First-principles data

We ran r2SCAN+rVV10 on orthorhombic Pca2₁ HfO₂ with Si on 6.25% of cation sites, the dopants ordered in consecutive neighbouring cation planes perpendicular to the polar phase's b axis (stress-free, Hf30Si2O64 cell, uniform polarization reversal with the polar and spacer layers swapping roles) (remark: not checked against measurements) and found that its energy barrier for polarization reversal is 3.5 meV per formula unit, its E_reversed − E_initial (dopants fixed in place) is -25.1 meV per formula unit and its P_sp (half the switching charge along c) is 37.1 μC/cm2.
We ran DFT (r2SCAN) on wurtzite-structure AlN containing 12.5 at.% zinc and 12.5 at.% titanium relative to total cations (stress-free, one quasi-random Al36Zn6Ti6N48 cell, uniform polarization reversal through the layered hexagonal structure) (remark: not checked against measurements) and found that its energy barrier for polarization reversal is 168.2 meV per formula unit, its E_reversed − E_initial (dopants fixed in place) is -4.2 meV per formula unit and its P_sp (half the switching charge along c) is 129.1 μC/cm2.
When ZrO₂:(Ta,N) in the polar Pca2₁ phase, 3.12% cation-site Ta and 1.56% anion-site N (stress-free, one quasi-random Zr31TaO63N cell, lowest unconstrained path found for polarization reversal in 32 formula units) is calculated with DFT (LDA) (remark: not checked against measurements; its saddle is one of uniform reversal), the energy barrier for polarization reversal is 36.9 meV per formula unit.
When polar orthorhombic (Pca21) ZrO2 with Y on 6.25% of the cation sites and compensating vacancies on 1.56% of the O sites ((111) film at -3% biaxial strain, one quasi-random Zr30Y2O63 cell, uniform polarization reversal with the polar and spacer layers swapping roles) is calculated with HSE06 on r2SCAN+rVV10 geometries (remark: not checked against measurements), the energy barrier for polarization reversal is 25.5 meV per formula unit.
We ran DFT-PBEsol on wurtzite Al₀.₆₇Sc₀.₃₃N carrying Be on the cation sublattice at 8.33% site occupancy and O on the anion sublattice at 8.33% site occupancy (stress-free, one quasi-random Al28Sc16Be4N44O4 cell, uniform polarization reversal through the layered hexagonal structure) (remark: not checked against measurements) and found that its energy barrier for polarization reversal is 58.4 meV per formula unit, its E_reversed − E_initial (dopants fixed in place) is 2.7 meV per formula unit and its P_sp (half the switching charge along c) is 100.8 μC/cm2.
When polar orthorhombic Hf₀.₅Zr₀.₅O₂ with Ce substituting for 6.25% of the cations ((001) film at -1% biaxial strain, one quasi-random Hf15Zr15Ce2O64 cell, uniform polarization reversal with oxygen crossing the cation planes, through Pbcm) is calculated with HSE06 on r2SCAN+rVV10 geometries (remark: not checked against measurements), the energy barrier for polarization reversal is 171.5 meV per formula unit.
When polar orthorhombic HfO₂ with Ti substituting for 6.25% of the cations ((111) film at +2% biaxial strain, one quasi-random Hf30Ti2O64 cell, uniform polarization reversal with the polar and spacer layers swapping roles) is calculated with DFT (r2SCAN) (remark: not checked against measurements), the energy barrier for polarization reversal is 21.6 meV per formula unit, the E_reversed − E_initial (dopants fixed in place) is 0.0 meV per formula unit and the P_sp (half the switching charge along c) is 41.8 μC/cm2.
When strontium-doped wurtzite ZnO (16.7% of cation sites) (stress-free, one quasi-random Zn40Sr8O48 cell, uniform polarization reversal through the layered hexagonal structure) is calculated with r2SCAN+rVV10 (remark: not checked against measurements), the energy barrier for polarization reversal is 128.6 meV per formula unit, the E_reversed − E_initial (dopants fixed in place) is 6.6 meV per formula unit and the P_sp (half the switching charge along c) is 75.9 μC/cm2.
When GaN (wurtzite), Si content 18.8% of cation sites, compensating cation vacancies 6.25% of cation sites (stress-free, one quasi-random Ga36Si9N48 cell, lowest unconstrained path found for polarization reversal in 48 formula units) is calculated with r2SCAN+rVV10 (remark: not checked against measurements), the energy barrier for polarization reversal is 91.9 meV per formula unit.
We ran DFT-PBEsol on polar orthorhombic (Pca21) ZrO2 with La on 3.12% of the cation sites and Ta on 3.12% of the cation sites (stress-free, one quasi-random Zr30LaTaO64 cell, lowest unconstrained path found for polarization reversal in 32 formula units) (remark: not checked against measurements) and found that its energy barrier for polarization reversal is 30.9 meV per formula unit.
We ran HSE06 on r2SCAN+rVV10 geometries on Pca21-phase Hf₀.₅Zr₀.₅O₂ doped with 6.25% Y and 6.25% Ga (cation-site basis) and containing 3.12% compensating O vacancies (O-site basis) (stress-free, one quasi-random Hf14Zr14Y2Ga2O62 cell, uniform polarization reversal with the polar and spacer layers swapping roles) (remark: not checked against measurements) and found that its energy barrier for polarization reversal is 43.9 meV per formula unit.
When polar o-HfO₂ co-doped on the cation sublattice with Al (12.5%) and Nb (12.5%) (stress-free, one quasi-random Hf24Al4Nb4O64 cell, uniform polarization reversal with the polar and spacer layers swapping roles) is calculated with r2SCAN+rVV10 (remark: not checked against measurements), the energy barrier for polarization reversal is 19.5 meV per formula unit, the E_reversed − E_initial (dopants fixed in place) is 7.9 meV per formula unit and the P_sp (half the switching charge along c) is 36.8 μC/cm2.
When polar orthorhombic HfO₂ (space group Pca2₁) ((001) film at +3% biaxial strain, uniform polarization reversal with oxygen crossing the cation planes, through Pbcm) is calculated with r2SCAN+rVV10 (remark: not checked against measurements), the energy barrier for polarization reversal is 172.9 meV per formula unit and the P_sp (half the switching charge along c) is 73.7 μC/cm2.
When scandium-doped wurtzite GaN (33.3% of cation sites) ((0001) film at -1% biaxial strain, one quasi-random Ga32Sc16N48 cell, lowest unconstrained path found for polarization reversal in 48 formula units) is calculated with DFT-PBEsol (remark: not checked against measurements), the energy barrier for polarization reversal is 84.1 meV per formula unit.
We ran HSE06 on r2SCAN+rVV10 geometries on wurtzite Al0.75Sc0.25N with La on 2.08% of the cation sites (stress-free, one quasi-random Al35Sc12LaN48 cell, uniform polarization reversal through the layered hexagonal structure) (remark: not checked against measurements) and found that its energy barrier for polarization reversal is 140.1 meV per formula unit.
We ran HSE06 on r2SCAN+rVV10 geometries on wurtzite-structure Al₀.₆₇Sc₀.₃₃N containing 2.08 at.% calcium and 2.08 at.% hafnium relative to total cations (stress-free, one quasi-random Al30Sc16HfCaN48 cell, uniform polarization reversal through the layered hexagonal structure) (remark: not checked against measurements) and found that its energy barrier for polarization reversal is 75.4 meV per formula unit.
We ran DFT-PBEsol on polar orthorhombic ZrO₂ with Ge substituting for 6.25% of the cations ((111) film at +2% biaxial strain, one quasi-random Zr30Ge2O64 cell, uniform polarization reversal with oxygen crossing the cation planes, through Pbcm) (remark: not checked against measurements; the polar phase is strongly distorted) and found that its energy barrier for polarization reversal is 181.7 meV per formula unit, its E_reversed − E_initial (dopants fixed in place) is 9.8 meV per formula unit and its P_sp (half the switching charge along c) is 81.7 μC/cm2.
We ran DFT (LDA) on vacancy-compensated Zn-doped Pca2₁ ZrO₂, Zn on 3.12% of cation sites and vacancies on 1.56% of O sites (stress-free, one quasi-random Zr31ZnO63 cell, lowest unconstrained path found for polarization reversal in 32 formula units) (remark: not checked against measurements) and found that its energy barrier for polarization reversal is 19.2 meV per formula unit.
When polar o-HfO₂ co-doped on the cation sublattice with La (6.25%) and W (3.12%) (stress-free, one quasi-random Hf29La2WO64 cell, uniform polarization reversal with oxygen crossing the cation planes, through Pbcm) is calculated with DFT (LDA) (remark: not checked against measurements), the energy barrier for polarization reversal is 150.2 meV per formula unit, the E_reversed − E_initial (dopants fixed in place) is 2.0 meV per formula unit and the P_sp (half the switching charge along c) is 67.8 μC/cm2.
We ran r2SCAN+rVV10 on polar orthorhombic (Pca21) HfO2 with Y on 12.5% of the cation sites and Ta on 12.5% of the cation sites (stress-free, one quasi-random Hf24Y4Ta4O64 cell, lowest unconstrained path found for polarization reversal in 32 formula units) (remark: not checked against measurements) and found that its energy barrier for polarization reversal is 41.3 meV per formula unit.
We ran DFT-PBEsol on wurtzite-structure AlN containing 8.33 at.% calcium and 8.33 at.% silicon relative to total cations ((0001) film at +2% biaxial strain, one quasi-random Al40Ca4Si4N48 cell, lowest unconstrained path found for polarization reversal in 48 formula units) (remark: not checked against measurements) and found that its energy barrier for polarization reversal is 69.5 meV per formula unit.
When ferroelectric Pca21-phase ZrO₂ with uncompensated V_O (6.25% of O sites) (stress-free, Zr32O60 cell, uniform polarization reversal through the tetragonal structure) is calculated with DFT (r2SCAN) (remark: not checked against measurements; probably an upper bound), the energy barrier for polarization reversal is 40.8 meV per formula unit.
When polar orthorhombic (Pca21) ZrO2 with Si on 6.25% of the cation sites ((001) film at -3% biaxial strain, one quasi-random Zr30Si2O64 cell, uniform polarization reversal through the tetragonal structure) is calculated with DFT (LDA) (remark: not checked against measurements; the tetragonal structure is distorted), the energy barrier for polarization reversal is 51.5 meV per formula unit, the E_reversed − E_initial (dopants fixed in place) is 13.2 meV per formula unit and the P_sp (half the switching charge along c) is 58.6 μC/cm2.
We ran HSE06 on r2SCAN+rVV10 geometries on vacancy-compensated Co-doped Pca2₁ Hf₀.₅Zr₀.₅O₂, Co on 3.12% of cation sites and vacancies on 1.56% of O sites (stress-free, one quasi-random Zr16Hf15CoO63 cell, uniform polarization reversal through the tetragonal structure) (remark: not checked against measurements) and found that its energy barrier for polarization reversal is 46.1 meV per formula unit.
We ran HSE06 on r2SCAN+rVV10 geometries on polar orthorhombic Hf₀.₅Zr₀.₅O₂ with Ge substituting for 6.25% of the cations ((001) film at -2% biaxial strain, one quasi-random Hf15Zr15Ge2O64 cell, uniform polarization reversal through the tetragonal structure) (remark: not checked against measurements) and found that its energy barrier for polarization reversal is 36.6 meV per formula unit.
We ran HSE06 on r2SCAN+rVV10 geometries on vacancy-compensated Co-doped Pca2₁ ZrO₂, Co on 3.12% of cation sites and vacancies on 1.56% of O sites (stress-free, one quasi-random Zr31CoO63 cell, lowest unconstrained path found for polarization reversal in 32 formula units) (remark: not checked against measurements) and found that its energy barrier for polarization reversal is 28.6 meV per formula unit.
When polar orthorhombic ZrO₂ with Sn substituting for 3.12% of the cations (stress-free, one quasi-random Zr31SnO64 cell, uniform polarization reversal through the tetragonal structure) is calculated with HSE06 on r2SCAN+rVV10 geometries (remark: not checked against measurements), the energy barrier for polarization reversal is 39.4 meV per formula unit.
When charge-compensated wurtzite GaN with 4.17% of the cation sites and 4.17% of the N sites vacant (stress-free, Ga46N46 cell, uniform polarization reversal through the layered hexagonal structure) is calculated with r2SCAN+rVV10 (remark: not checked against measurements), the energy barrier for polarization reversal is 369.4 meV per formula unit and the E_reversed − E_initial (dopants fixed in place) is 0.1 meV per formula unit.
When wurtzite-structure AlN containing 25 at.% magnesium and 25 at.% titanium relative to total cations (stress-free, one quasi-random Al24Mg12Ti12N48 cell, uniform polarization reversal through the layered hexagonal structure) is calculated with DFT-PBEsol (remark: not checked against measurements; probably an upper bound), the energy barrier for polarization reversal is 27.4 meV per formula unit.
We ran DFT (LDA) on polar orthorhombic (Pca21) ZrO2 with Gd on 6.25% of the cation sites and Ta on 6.25% of the cation sites (stress-free, one quasi-random Zr28Gd2Ta2O64 cell, uniform polarization reversal with oxygen crossing the cation planes, through Pbcm) (remark: not checked against measurements) and found that its energy barrier for polarization reversal is 126.2 meV per formula unit, its E_reversed − E_initial (dopants fixed in place) is -0.2 meV per formula unit and its P_sp (half the switching charge along c) is 66.2 μC/cm2.
When lanthanum-doped wurtzite Al₀.₇₅Sc₀.₂₅N (8.33% of cation sites) ((0001) film at -3% biaxial strain, one quasi-random Al32Sc12La4N48 cell, uniform polarization reversal through the layered hexagonal structure) is calculated with DFT-PBEsol (remark: not checked against measurements), the energy barrier for polarization reversal is 442.6 meV per formula unit, the E_reversed − E_initial (dopants fixed in place) is 16.2 meV per formula unit and the P_sp (half the switching charge along c) is 126.3 μC/cm2.
We ran r2SCAN+rVV10 on polar orthorhombic (Pca21) Hf0.5Zr0.5O2 with Mo on 12.5% of the cation sites and compensating vacancies on 6.25% of the cation sites (stress-free, one quasi-random Zr14Hf12Mo4O64 cell, uniform polarization reversal through the tetragonal structure) (remark: not checked against measurements; the tetragonal structure is distorted) and found that its energy barrier for polarization reversal is 61.1 meV per formula unit, its E_reversed − E_initial (dopants fixed in place) is 20.8 meV per formula unit and its P_sp (half the switching charge along c) is 35.4 μC/cm2.